Computed values

Q: What does r2SCAN meta-GGA give for a dilute Ca solute in Ti7SiN8 [Fm-3m] (remark: it replaces Si)?
A: The heat of solution at saturation is -0.97 eV and the change of volume is 9.7 Å³ per solute atom.

Task: estimate the r2SCAN meta-GGA result for the (100) surface plane of Cu3Ti-type Cu3Sn (top layer Cu3Sn, then Cu3Sn).
Answer: work function 4.66 eV

Q: What does r2SCAN meta-GGA give for the (110) surface plane of chalcopyrite CuGaS2 (top layer CuGaS2, then CuGaS2)?
A: The surface energy is 0.55 J/m².

Q: What does r2SCAN meta-GGA give for a single aluminum impurity atom in famatinite Cu3SbS4 (remark: it replaces Sb)?
A: The heat of solution at saturation is -0.23 eV and the change of volume is -13.5 Å³ per solute atom.

Q: What does r²SCAN with HSE06 band edges give for M-type LuTaO4 (remark: only lower bounds)?
A: The p type limit above valence band is 1.28 eV and the n type limit below conduction band is 0.57 eV.

Task: estimate the r2SCAN meta-GGA result for the (111) surface of ErPtBi [F-43m] (ending in Bi over Pt).
Answer: work function 4.74 eV

Task: estimate the r²SCAN+rVV10 result for a neutral Ga vacancy in AgGaTe2 [I-42d] (Ga-rich).
Answer: unrelaxed formation energy 3.02 eV

Task: estimate the HSE06 hybrid DFT result for antisite As on the Ga sublattice complexed with O on the As site (As_Ga–O_As) in zinc-blende GaAs [F-43m].
Answer: binding energy (positive if they attract) (As_Ga(0) + O_As(+1) → As_Ga–O_As(+1)) 2.05 eV